Calculated properties

| crystal | space group | system | method | result | observed |
|---|---|---|---|---|---|
| Pb2Sn2S3Te | Cm, no. 8 | - | DFT (PBEsol) | lattice constant a 14.01 Å; lattice constant b 4.206 Å; lattice constant c 7.248 Å; density 6.896 g/cm³; mean distance to the nearest neighbour 2.853 Å; β of the conventional cell 99.16 ° | - |
| NaTlRuF6 | F-43m, no. 216 | - | DFT (r2SCAN) | energy of formation -2.19 eV/atom | - |
| Hf2CrSi6 | C222, no. 21 | - | BEEF-vdW | energy of formation -0.34 eV/atom | - |
| InBi | P2/m, no. 10 | P2/m site ordering, fraction of unlike pairs = 50% | SCAN | density of states within about 0.4 eV of the Fermi level 0.450 states/eV per atom | - |
| Y2O3 | R-3c, no. 167 | - | DFT (r2SCAN) | computed smallest direct gap 5.173 eV | Y2O3 (Ia-3): band gap 5.6 eV (approximate) |
| K2CaPbBr6 | Fm-3m, no. 225 | - | B3LYP | computed smallest direct gap 4.994 eV | - |
| antiperovskite Ca3SnO | - | +1.5% strain applied along the [111] axis | HSE12s | computed smallest direct gap 0.412 eV; energy relative to the unstrained cell 1.912 meV/atom; uniaxial stress, positive in tension 1.894 GPa | - |
| Ta2Se3 | P2_1/m, no. 11 | +1% strain applied along the [100] axis | hybrid DFT (HSE06) | volume 20.1 Å³/atom | - |